DFT results

Q: What does PBEsol on r2SCAN+rVV10 geometries give for rutile TiO2 with 2 Ga for Ti and 1 O vacancy in 8 formula units (lowest arrangement found, (001) film at 0% biaxial strain, space group Cm, the ideal rutile cell's axes a ≤ b) (remark: not checked against measurements)?
A: The mean Born effective charge of Ga along a is 3.22 e, the mean Born effective charge of Ga along b is 3.22 e, the mean Born effective charge of Ga along c is 3.99 e, the mean Born effective charge of Ti along a is 5.80 e, the mean Born effective charge of Ti along b is 5.80 e and the mean Born effective charge of Ti along c is 6.64 e.

Q: What does PBEsol on r2SCAN+rVV10 geometries give for CaTiO3 perovskite (1 Ga replacing Ti, 1 H interstitial, 8-f.u. cell) (lowest-energy configuration found, zero stress, space group P1, pseudocubic axes with a ≤ b ≤ c) (remark: not checked against measurements)?
A: The mean Born effective charge of Ga along a is 4.16 e, the mean Born effective charge of Ga along b is 4.21 e, the mean Born effective charge of Ga along c is 3.69 e, the mean Born effective charge of O along a is -2.92 e, the mean Born effective charge of O along b is -2.93 e and the mean Born effective charge of O along c is -2.89 e.

Task: estimate the PBEsol on r2SCAN+rVV10 geometries result for Ga/Nb-substituted SrTiO3 in the perovskite structure (1 Ti-site Ga and 1 Ti-site Nb per 4 f.u.) (lowest-energy configuration found, zero stress, space group P4, pseudocubic axes with a ≤ b ≤ c) (remark: not checked against measurements).
Answer: mean Born effective charge of Ga along a 4.24 e, mean Born effective charge of Ga along b 4.24 e, mean Born effective charge of Ga along c 4.28 e, mean Born effective charge of Ti along a 6.43 e, mean Born effective charge of Ti along b 6.43 e and mean Born effective charge of Ti along c 6.90 e